Compound	Symmetry	Theory	Result
monoclinic CuZrF6 (copper(II) hexafluorozirconate)	C2/m, No. 12	r2SCAN meta-GGA	conduction-band density-of-states effective mass 22 m0; 300 K effective density of conduction-band states NC 2.6e+21 cm⁻³; energy offset of the next same-spin conduction band 3.44 eV; hole mass 29 m0; hole density-of-states effective mass 14 m0; Nv at 300 K 1.3e+21 cm⁻³
weberite (Na2MgAlF7)	-	r2SCAN meta-GGA	conduction-band density-of-states effective mass 0.58 m0; 300 K effective density of conduction-band states NC 1.1e+19 cm⁻³; E_CB2 − E_CB1 3.57 eV; hole mass 8.8 m0; hole density-of-states effective mass 12 m0; Nv at 300 K 1.1e+21 cm⁻³
tetragonal Fr3WF8	I-42m, No. 121	r2SCAN+U	conduction-band density-of-states effective mass 2.0 m0; 300 K effective density of conduction-band states NC 6.9e+19 cm⁻³; energy offset of the next same-spin conduction band 0.77 eV; energy of the opposite-spin conduction band minimum above the CBM 0.17 eV; hole mass 22 m0; hole density-of-states effective mass 13 m0
hexagonal Cs3Zr2I9	P6_3/mmc, No. 194	r2SCAN+rVV10	conduction-band density-of-states effective mass 2.9 m0; 300 K effective density of conduction-band states NC 1.2e+20 cm⁻³; E_CB2 − E_CB1 0.00 eV; hole mass 3.4 m0; hole density-of-states effective mass 6.2 m0; Nv at 300 K 3.9e+20 cm⁻³
monoclinic Ca2InMoO6	P2_1/c, No. 14	r2SCAN+U	conduction-band density-of-states effective mass 9.3 m0; 300 K effective density of conduction-band states NC 7.2e+20 cm⁻³; energy offset of the next same-spin conduction band 0.00 eV; hole mass 9.0 m0; hole density-of-states effective mass 9.1 m0; Nv at 300 K 6.9e+20 cm⁻³
tetragonal Ba2DyUO6	I4/m, No. 87	r2SCAN+U	conduction-band density-of-states effective mass 6.5 m0; 300 K effective density of conduction-band states NC 4.1e+20 cm⁻³; energy offset of the next same-spin conduction band 0.04 eV; hole density-of-states effective mass 35 m0; Nv at 300 K 5.3e+21 cm⁻³; E(VB) − E(VB−1) in the spin channel of the valence-band maximum 1.34 eV
cubic Cs2HgMnCl6	Fm-3m, No. 225	r2SCAN+U+rVV10	conduction-band density-of-states effective mass 0.31 m0; 300 K effective density of conduction-band states NC 4.3e+18 cm⁻³; energy offset of the next same-spin conduction band 1.41 eV; hole mass 0.59 m0; hole density-of-states effective mass 1.4 m0; Nv at 300 K 4e+19 cm⁻³
monoclinic LiCoAsO4 (lithium cobalt arsenate)	P2_1/m, No. 11	r2SCAN+U	conduction-band density-of-states effective mass 0.45 m0; 300 K effective density of conduction-band states NC 7.6e+18 cm⁻³; energy offset of the next same-spin conduction band 0.31 eV; hole mass 6.6 m0; hole density-of-states effective mass 6.3 m0; Nv at 300 K 3.9e+20 cm⁻³
perovskite thulium orthochromite	-	r2SCAN+U	conduction-band density-of-states effective mass 4.1 m0; 300 K effective density of conduction-band states NC 2.1e+20 cm⁻³; energy offset of the next same-spin conduction band 0.00 eV; hole mass 3.8 m0; hole density-of-states effective mass 8.7 m0; Nv at 300 K 6.4e+20 cm⁻³
Mn2Si4O11	P-1	r2SCAN+U	conduction-band density-of-states effective mass 5.9 m0; 300 K effective density of conduction-band states NC 3.6e+20 cm⁻³; energy offset of the next same-spin conduction band 0.00 eV; energy of the opposite-spin conduction band minimum above the CBM 0.04 eV; hole mass 19 m0; hole density-of-states effective mass 7.0 m0
trigonal CsCu3O2	P-3m1, No. 164	r2SCAN meta-GGA	conduction-band density-of-states effective mass 2.0 m0; 300 K effective density of conduction-band states NC 6.8e+19 cm⁻³; E_CB2 − E_CB1 0.77 eV; hole mass 1.2 m0; hole density-of-states effective mass 2.7 m0; Nv at 300 K 1.1e+20 cm⁻³
Eu2Be2GeO7	P-421m	r2SCAN meta-GGA	conduction-band density-of-states effective mass 25 m0; 300 K effective density of conduction-band states NC 3.1e+21 cm⁻³; energy offset of the next same-spin conduction band 0.00 eV; hole mass 30 m0; hole density-of-states effective mass 15 m0; Nv at 300 K 1.5e+21 cm⁻³
triclinic C8H24AsInSi2	P-1, No. 2	r2SCAN+rVV10	conduction-band density-of-states effective mass 0.54 m0; 300 K effective density of conduction-band states NC 9.8e+18 cm⁻³; E_CB2 − E_CB1 0.39 eV; hole mass 22 m0; hole density-of-states effective mass 11 m0; Nv at 300 K 9.4e+20 cm⁻³
SrCoOsO6	P312	r2SCAN+U	conduction-band density-of-states effective mass 9.4 m0; 300 K effective density of conduction-band states NC 7.2e+20 cm⁻³; energy offset of the next same-spin conduction band 0.01 eV; hole mass 14 m0; hole density-of-states effective mass 11 m0; Nv at 300 K 8.6e+20 cm⁻³
triclinic EuGeS3	P-1, No. 2	r2SCAN+rVV10	conduction-band density-of-states effective mass 1.6 m0; 300 K effective density of conduction-band states NC 5.3e+19 cm⁻³; energy offset of the next same-spin conduction band 0.00 eV; energy of the opposite-spin conduction band minimum above the CBM 0.08 eV; hole density-of-states effective mass 15 m0; Nv at 300 K 1.5e+21 cm⁻³
Tl2PbO4	Fd-3m	r2SCAN meta-GGA	conduction-band density-of-states effective mass 7.2 m0; 300 K effective density of conduction-band states NC 4.8e+20 cm⁻³; E_CB2 − E_CB1 0.70 eV; hole mass 1.4 m0; hole density-of-states effective mass 11 m0; Nv at 300 K 9.2e+20 cm⁻³
tetragonal CaIn2Te4	I422, No. 97	r2SCAN+rVV10	conduction-band density-of-states effective mass 0.23 m0; 300 K effective density of conduction-band states NC 2.8e+18 cm⁻³; E_CB2 − E_CB1 1.86 eV; hole mass 0.63 m0; hole density-of-states effective mass 1.8 m0; Nv at 300 K 6.2e+19 cm⁻³
C6H10O5	C2	r2SCAN+rVV10	conduction-band density-of-states effective mass 15 m0; 300 K effective density of conduction-band states NC 1.5e+21 cm⁻³; E_CB2 − E_CB1 0.00 eV; hole mass 3.2 m0; hole density-of-states effective mass 3.3 m0; Nv at 300 K 1.5e+20 cm⁻³
tetragonal Fr2USe4	I4/mmm, No. 139	r2SCAN+rVV10	conduction-band density-of-states effective mass 6.4 m0; 300 K effective density of conduction-band states NC 4e+20 cm⁻³; E_CB2 − E_CB1 0.00 eV; hole mass 1.0 m0; hole density-of-states effective mass 1.9 m0; Nv at 300 K 6.8e+19 cm⁻³
rhombohedral NaPu2F7	R-3m, No. 166	r2SCAN meta-GGA	conduction-band density-of-states effective mass 48 m0; 300 K effective density of conduction-band states NC 8.3e+21 cm⁻³; energy offset of the next same-spin conduction band 0.00 eV; hole mass 38 m0; hole density-of-states effective mass 30 m0; Nv at 300 K 4.1e+21 cm⁻³
monoclinic RbLiSnSe2	C2/m, No. 12	r2SCAN+rVV10	conduction-band density-of-states effective mass 0.69 m0; 300 K effective density of conduction-band states NC 1.4e+19 cm⁻³; E_CB2 − E_CB1 0.58 eV; hole mass 2.5 m0; hole density-of-states effective mass 5.3 m0; Nv at 300 K 3e+20 cm⁻³
tetragonal NaAg2PS4	I-42m, No. 121	r2SCAN meta-GGA	conduction-band density-of-states effective mass 0.28 m0; 300 K effective density of conduction-band states NC 3.7e+18 cm⁻³; E_CB2 − E_CB1 0.94 eV; hole mass 0.88 m0; hole density-of-states effective mass 1.4 m0; Nv at 300 K 4.4e+19 cm⁻³
orthorhombic C11H16O3	C222_1, No. 20	r2SCAN+rVV10	conduction-band density-of-states effective mass 13 m0; 300 K effective density of conduction-band states NC 1.2e+21 cm⁻³; E_CB2 − E_CB1 0.00 eV; hole mass 8.0 m0; hole density-of-states effective mass 10 m0; Nv at 300 K 7.9e+20 cm⁻³
tetragonal Cu4ZrSe4	I-42m, No. 121	r2SCAN meta-GGA	conduction-band density-of-states effective mass 0.84 m0; 300 K effective density of conduction-band states NC 1.9e+19 cm⁻³; E_CB2 − E_CB1 0.35 eV; hole mass 1.5 m0; hole density-of-states effective mass 3.1 m0; Nv at 300 K 1.4e+20 cm⁻³
monoclinic K3CuNi2F9	C2/m, No. 12	r2SCAN+U	conduction-band density-of-states effective mass 4.7 m0; 300 K effective density of conduction-band states NC 2.5e+20 cm⁻³; energy offset of the next same-spin conduction band 2.57 eV; hole mass 29 m0; hole density-of-states effective mass 14 m0; Nv at 300 K 1.4e+21 cm⁻³
Ca5As4P4	C2/m	r2SCAN meta-GGA	conduction-band density-of-states effective mass 1.1 m0; 300 K effective density of conduction-band states NC 3e+19 cm⁻³; E_CB2 − E_CB1 0.31 eV; hole mass 0.70 m0; hole density-of-states effective mass 1.3 m0; Nv at 300 K 3.7e+19 cm⁻³
monoclinic TlBiP2S6	P2_1, No. 4	r2SCAN meta-GGA	conduction-band density-of-states effective mass 4.2 m0; 300 K effective density of conduction-band states NC 2.2e+20 cm⁻³; E_CB2 − E_CB1 0.01 eV; hole mass 1.9 m0; hole density-of-states effective mass 2.3 m0; Nv at 300 K 8.9e+19 cm⁻³
C18H6S3	P21	r2SCAN+rVV10	conduction-band density-of-states effective mass 7.0 m0; 300 K effective density of conduction-band states NC 4.7e+20 cm⁻³; E_CB2 − E_CB1 0.00 eV; hole mass 3.4 m0; hole density-of-states effective mass 3.2 m0; Nv at 300 K 1.4e+20 cm⁻³
TiO(IO3)2	Cmc21	r2SCAN+rVV10	conduction-band density-of-states effective mass 1.7 m0; 300 K effective density of conduction-band states NC 5.6e+19 cm⁻³; E_CB2 − E_CB1 0.01 eV; hole mass 0.97 m0; hole density-of-states effective mass 2.4 m0; Nv at 300 K 9.6e+19 cm⁻³
orthorhombic Cs4Au2BiP	Amm2, No. 38	r2SCAN+rVV10	conduction-band density-of-states effective mass 0.77 m0; 300 K effective density of conduction-band states NC 1.7e+19 cm⁻³; E_CB2 − E_CB1 0.63 eV; hole mass 1.4 m0; hole density-of-states effective mass 1.4 m0; Nv at 300 K 4.3e+19 cm⁻³
tetragonal SrHgZn2F8	I-4, No. 82	r2SCAN meta-GGA	conduction-band density-of-states effective mass 0.55 m0; 300 K effective density of conduction-band states NC 1e+19 cm⁻³; E_CB2 − E_CB1 4.24 eV; hole mass 4.9 m0; hole density-of-states effective mass 9.9 m0; Nv at 300 K 7.9e+20 cm⁻³
orthorhombic AgCuHgI4	P222, No. 16	r2SCAN+rVV10	conduction-band density-of-states effective mass 0.37 m0; 300 K effective density of conduction-band states NC 5.7e+18 cm⁻³; E_CB2 − E_CB1 2.01 eV; hole mass 1.4 m0; hole density-of-states effective mass 3.1 m0; Nv at 300 K 1.4e+20 cm⁻³